{"formula": "Zn3La2Ba", "sg": "P4/mmm, tetragonal", "xc": "PBEsol", "formation energy [eV/atom]": -0.22}
{"formula": "Hf5Mo5Ge6", "sg": "P321", "case": "neutral Hf vacancy (15-fold site), 32-atom cell, from the pure elements", "xc": "r²SCAN+SOC", "remark": "doubtful: it includes the strain energy of another functional's geometry", "E_form [eV]": 2.61}
{"formula": "Cd5STe4", "sg": "Cm, monoclinic", "case": "Li-on-Cd substitution (LiCd) (site 1 of 5), 1/15 substitution", "xc": "PBEsol", "computed widest band gap in the vicinity of the Fermi level [eV]": 0.277, "computed highest occupied to lowest unoccupied eigenvalue gap [eV]": 0.000}
{"formula": "Ni5AuSe8", "sg": "F-43m, cubic", "case": "neutral Se vacancy defect (VSe) (next to 4 Ni), 28-site supercell", "xc": "AM05", "mean density of states in a window of roughly ±0.4 eV centred on EF [states/eV per atom]": 0.611}
{"formula": "Au2YSi2", "sg": "I4/mmm, tetragonal", "case": "As-on-Si substitution (AsSi), 1/10 substitution", "xc": "LDA", "mean density of states in a window of roughly ±0.4 eV centred on EF [states/eV per atom]": 0.260}
{"formula": "ZnHgCdS3(100)", "sg": "P2_1, monoclinic", "case": "film thickness 18.1 Å", "xc": "LDA", "remark": "doubtful: it includes the strain energy of another functional's geometry", "surface energy γ [J/m²]": 0.43}
{"formula": "Cu3Ba2O5(010)", "sg": "Immm, orthorhombic", "case": "film thickness 3.9 Å", "xc": "HSE06", "remark": "doubtful: it includes the strain energy of another functional's geometry", "surface energy γ [J/m²]": 0.47}
{"formula": "Ga2Ti3Hf(010)", "sg": "Pmc2_1, orthorhombic", "case": "film thickness 8.3 Å", "xc": "r2SCAN", "surface energy γ [J/m²]": 2.21}